Task: estimate the LAK on r²SCAN geometries result for a Ga atom (bonded to 4 O; 3.48 Å from the defect) at interstitial H (charge -1; as a hydroxyl; nearest metals Ga at 2.5 Å, Ga at 2.5 Å, Ga at 2.6 Å, Ga at 2.7 Å and Ga at 2.7 Å) in Ga2O3 (amorphous) (remark: such values missed their lab check; a learned potential made the glass; metals trap two of the electrons, and in HSE06 such forms are almost never as stable as charge +1; includes a lasting rearrangement of the glass).
Answer: quadrupole coupling C_Q of ⁷¹Ga -23.1 MHz

Task: estimate the HSE06 on r²SCAN geometries result for an O atom (bonded to 2 Ga and 1 Zn; 3.39 Å from the defect) at an O vacancy (charge 0; the missing O was bonded to 4 Zn; nearest metals Zn at 1.5 Å, Zn at 1.5 Å, Zn at 1.8 Å, Ga at 2.9 Å and Zn at 3.0 Å) in amorphous Ga-Zn mixed oxide with a molar Ga-to-Zn ratio of 1:2 (remark: such values missed their lab check; a learned potential made the glass).
Answer: quadrupole coupling C_Q of ¹⁷O 5.51 MHz

Task: estimate the r2SCAN result for an O atom (bonded to 3 In and 1 Zn; 2.83 Å from the defect) at an O vacancy holding one H (charge +1; as H on metal; the missing O was bonded to 2 In, 1 Ga and 1 Zn; nearest metals In at 2.0 Å, In at 2.2 Å, Zn at 2.5 Å, Ga at 2.8 Å and Zn at 3.6 Å) in a-InGaZnO (In:Ga:Zn = 5:1:3) (remark: not checked against measurements; a learned potential made the glass; the structure isn't a minimum in HSE06; without the cell's charged background, about 0.2 eV higher per unit of positive charge; with the core hole its sign may differ).
Answer: initial-state O 1s binding-energy shift (relative to its element's mean in the defect-free film) 0.10 eV and initial-state O 1s binding-energy shift (relative to the same atom without the defect) 0.11 eV

Q: What does r2SCAN give for gold at the zinc position (Au(Zn)) in zinc blende SeZn?
A: The Bader charge of the Au atom (defect charge -1) is -0.02 e.

Q: What does r2SCAN give for a hafnium–nitrogen defect pair (Hf(Y)–N(O)) in C-type O3Y2 (charge +1, C1 symmetry, local vibrational mode: the only one, mainly a stretch of Hf-N) (remark: may lie within the host's longitudinal optical band)?
A: The share of the mode's kinetic energy (on the defect's N) is 0.40, the share of the mode's kinetic energy (on an O 2.76 Å from the defect's N) is 0.15, the share of the mode's kinetic energy (on a nearby O, the highest in share of 3 such) is 0.11, the share of the mode's kinetic energy (on a nearby O, the 2nd highest in share of 3 such) is 0.11, the share of the mode's kinetic energy (on a nearby O, the 3rd highest in share of 3 such) is 0.07 and the share of the mode's kinetic energy (on an O 2.77 Å from the defect's N) is 0.07.

Q: What does PBE0-D3(BJ)/SMD//B3LYP-D4 give for the aqueous cleavage of the Si-O bond of Si(CH3)(OH)2-OSiH3 (a cluster model of a low-k organosilicate) by HO2⁻ (keeping its O-O bond) (3 further explicit waters, etchant at 1 mol/L, associative path) (remark: this method missed its lab check; the change with temperature is unreliable)?
A: The log10 of the Eyring rate per bond in s⁻¹ (80 °C, 1 mol/L of etchant) is 2.7.

Q: What does r2SCAN give for interstitial H at the coincidence interface of NiAl(110) with Si-terminated 3C-SiC(111) (1 solute per 1.16 nm², 10:14 surface unit cell match, twist angle 10.9°, SiC strain 1.4% and -0.6%) (remark: this method missed its lab check; an idealized interface, with no sites tried inside the SiC; includes a transfer of charge that parted faces wouldn't have)?
A: The Rice-Wang change in the work of separation per solute atom (negative if embrittling) (solute on the SiC fracture surface) is -1.66 eV and the change in the work of separation per area (solute on the SiC fracture surface) is -0.23 J/m².

Task: estimate the r²SCAN on HSE06 geometries result for sulfur at the oxygen position (S(O)) in GaInO4Zn (#10) (Ga and Zn ordered in rows, charge +3, spin 1/2, on the O site with 3 In and 1 Zn at a mean 2.12 Å, about C1 symmetry, nucleus: O with 2 Zn at 1.85 to 1.97 Å and 1 Ga at 1.86 Å, 3.37 Å from the atom with the most spin) (remark: this charge is never the stable one).
Answer: quadrupole coupling eQVzz/h of ¹⁷O 4.18 MHz and net spin on the atom (in its Voronoi cell) 0.043 electrons

Q: What does optB88-vdW//rev-vdW-DF2 give for the reaction NHN* → N2* + H* on N/Ti-terminated TiN(100) (remark: the same calculation in rev-vdW-DF2 missed its lab check; the saddle is mainly another motion than the bond's breaking)?
A: The activation barrier from the adsorbed reactant is 0.61 eV.

Q: What does HSE06 at r²SCAN's lattice give for P on In's site next to Si on In's site in zinc-blende InP (F-43m) (charge +1, Cs symmetry) (remark: the defect has a further local mode, which wasn't calculated; further local modes may be missing)?
A: The mean distance from Si to 2 P neighbours (for the defect's Si, 64-site cell, one k-point) is 2.253 Å and the mean distance from P to 3 P neighbours (for the defect's P, 64-site cell, one k-point) is 2.282 Å.

Q: What does HSE06-D3(BJ)//r²SCAN+rVV10 give for the reaction SiH3Cl(g) → SiH2Cl* + H* (dissociative adsorption) at two bonded surface atoms (bare Si and bare Si) on otherwise H-saturated Si(110) (1.25 nm² simulation cell) (remark: r2SCAN+rVV10 missed its lab check on barriers)?
A: The activation barrier (from the adsorbed state) is 0.19 eV, the transition-state energy (relative to the separated reactants) is -0.37 eV, the reverse barrier is 2.15 eV and the overall barrier (largest rise from any state to a later one) is 0.19 eV.

Task: estimate the r²SCAN+rVV10 result for the reaction Hf-O + H2O → Hf-OH + H-O of one molecule with one Hf-O bond in amorphous HfSiO4 (at one 2.01 Å bond picked for a low transition state, with the attacked Hf bonded to 6 O, and the leaving O to 1 Si and 1 Hf at an angle of 103° to the bond, at the transition state) (remark: a learned potential made the glass; other bonds change too; the attacked bond doesn't fully break).
Answer: imaginary wavenumber with the rest of the glass held still 316 cm-1, distance from the attacked Hf to the leaving O 2.20 Å, distance from the attacked Hf to the molecule's O 2.46 Å, distance from the molecule's O to the transferred H 1.16 Å and distance from the leaving O to the transferred H 1.28 Å

Task: estimate the rev-vdW-DF2 result for one Al atom on free-standing monolayer 1H-NbS2 with two S vacancies, one in each face and as close as they can be (where it lands, in a periodic sheet of 46 atoms).
Answer: work function (on the atom's side) 5.74 eV

Task: estimate the r²SCAN + Boltzmann transport with a constant mean free path result for SnYZn (#194) (after r2SCAN structural relaxation) (remark: not checked against measurements).
Answer: transverse orbital magnetoresistance Δρ/ρ (averaged over three axes, with field times mean free path at 100 T nm) 2.0 %, transverse orbital magnetoresistance Δρ/ρ (averaged over three axes, with field times mean free path at 1000 T nm) 54 %, longitudinal orbital magnetoresistance Δρ/ρ (averaged over three axes, with field times mean free path at 100 T nm) 0.57 % and longitudinal orbital magnetoresistance Δρ/ρ (averaged over three axes, with field times mean free path at 1000 T nm) 5.6 %

Q: What does r²SCAN on r²SCAN+rVV10 geometries give for 2H-WS2 (P63/mmc) with Cl on 2.08% of the S sites (7.7×10²⁰ cm⁻³) (bulk layered crystal, periodic array of neutral dopants, at the undoped r2SCAN+rVV10 lattice, no spin-orbit coupling) (remark: not checked against measurements; the sampled k-points may miss some valleys)?
A: The Fermi level above the conduction band edge (undoped host with as many electrons in jellium) is 0.162 eV.

Task: estimate the r²SCAN+rVV10 result for an O vacancy near the SiO2/strained-Si0.75Ge0.25(001) interface, strain set by Si (2.0 Å into the amorphous SiO2 from interface 1, total charge 0, reaction: Si-Si + H2 → Si-H + H-Si) (remark: one path at one site in one model; may include a change elsewhere in the stack; not checked against measurements).
Answer: reverse barrier 2.32 eV

Q: What does transition-state theory on optB88-vdW//r²SCAN+rVV10 give for (1,3-cyclohexadiene)(p-cymene)ruthenium adsorbed on a full inhibitor layer of acetylacetone (enol) (bound by Hacac + NH2* → C5H7O2* + NH3; 3.4 per nm²) on NH2/NH-terminated amorphous Si3N4 (4.3 NH2/nm², 4.3 NH/nm²) (surface cell area 1.16 nm², p = 10 Pa) (remark: not checked against measurements; one patch of a glass that a learned potential made; the slab has a lower form; with estimated vibrations)?
A: The log10 of the equilibrium fractional coverage by the intact molecule, ignoring reactions (250 °C) is -5.0.

Q: What does r²SCAN on r²SCAN+rVV10 geometries give for a surface Ru atom (bonded to H and 9 Ru, and to C of the adsorbate; level with the adsorbate-free surface's top heavy atom; one of 4 alike) beside intact adsorbed Mo(C6H6)2 on bare Ru(0001) surface (0.99 nm⁻² coverage) (remark: partly dissociated, with a bond stretched by over 18%; at best metastable, as a reacted form is lower)?
A: The Bader charge of Ru (ground state) is 0.01 e, the Bader charge of Ru (with the core hole, counting its charge) is -0.26 e and the range of the initial-state Ru 3d5/2 shifts over the like atoms (highest less lowest) is 0.07 eV.

Task: estimate the HSE06 ΔSCF on r²SCAN+rVV10 geometries result for a surface O atom (bonded to Si, and to W of the adsorbate; 0.1 Å above the adsorbate-free surface's top heavy atom) beside the adsorbed product of the step O-WF5* + NH3 → O-WF4(NH2)* + HF (earlier: WF6 binds at O-H and loses F as HF) on (101)-oriented α-cristobalite SiO2 with a single-silanol surface concentration of 4.9 × 10¹⁴ cm⁻² (0.61 nm⁻² coverage) (remark: its lab check passed, but had no case like this; the product may have lower forms).
Answer: core-level O 1s binding energy (from the vacuum level of the adsorbate-free surface, calibrated to one measured line) 538.49 eV and core-level O 1s binding-energy shift (relative to the substrate's own line) 0.53 eV

Task: estimate the rev-vdW-DF2 result for conversion of the ring species cyclo[C(CH2CH3)CHCH(O)CHCHCH]* to cyclo[C(CHCH3)CHCH(O)CHCHCH]* with release of H* onto Mo(111) (remark: not checked against measurements).
Answer: reaction energy (each species adsorbed separately) -0.45 eV

Task: estimate the r2SCAN result for a Ga atom (bonded to 5 O at 1.83 to 1.98 Å) in amorphous In-Ga mixed oxide with a molar In-to-Ga ratio of 1:1 (defect-free, melt-quenched sample 2) (remark: such values missed their lab check; a learned potential made the glass).
Answer: quadrupole coupling C_Q of ⁷¹Ga 21.1 MHz and field-gradient asymmetry η 0.89

Task: estimate the harmonic transition-state theory on rev-vdW-DF2 result for the reaction MoH(NH2)Cp2* + H* → Mo(NH2)Cp2* + H2* on Mo/N-terminated β-Mo2N(001) (remark: this method missed its lab check on barriers; further bonds break past the saddle).
Answer: log10 of the forward rate constant in s⁻¹ (200 °C, per site at unit coverages) -0.3, log10 of the forward rate constant in s⁻¹ (300 °C, per site at unit coverages) 2.2, log10 of the forward rate constant in s⁻¹ (400 °C, per site at unit coverages) 4.0 and log10 of the backward rate constant in s⁻¹ (300 °C, per site at unit coverages) 7.2

Task: estimate the rev-vdW-DF2 result for one titanium atom incorporated on the aluminum sublattice in the outermost plane of the aluminum-terminated (110) face of Al3Ta.
Answer: height of Ti above the clean surface's top atoms 0.19 Å, displacement of Ti from the lattice site 0.19 Å, distance from Ti to the nearest Al 2.73 Å, distance from Ti to the nearest Ta 2.88 Å, Bader charge of Ti 0.73 e and largest displacement of a host atom 0.08 Å

Q: What does r²SCAN+rVV10 give for La-doped wurtzite Al0.75Sc0.25N with La on 16.7% of cation sites ((0001) film, equibiaxial strain +2%, one SQS realization, cell contents Al28Sc12La8N48) (remark: not checked against measurements)?
A: The static permittivity perpendicular to c (at fixed strain) is 13.23 and the static permittivity along c (at fixed strain) is 17.10.